- 3C-SiC, substitutional Nb impurity at the C site (Nb(C)), charge +1, Nb relaxed off the site, no free-carrier scattering, 1e20 defects/cm³: r2SCAN + T-matrix and Boltzmann transport (remark: this method missed its lab check on dopants that give free carriers; the defect's scattering is probably a little low) mean phonon-defect scattering rate τ⁻¹ at 2 THz from the force-constant perturbation VK alone 0.34 ns⁻¹, mean phonon-defect scattering rate τ⁻¹ at 3 THz from the force-constant perturbation VK alone 2.2 ns⁻¹, mean phonon-defect scattering rate τ⁻¹ at 4 THz from the force-constant perturbation VK alone 11 ns⁻¹, mean phonon-defect scattering rate τ⁻¹ at 6 THz from the force-constant perturbation VK alone 240 ns⁻¹, mean phonon-defect scattering rate τ⁻¹ at 8 THz from the force-constant perturbation VK alone 190 ns⁻¹, mean phonon-defect scattering rate τ⁻¹ at 12 THz from the force-constant perturbation VK alone 140 ns⁻¹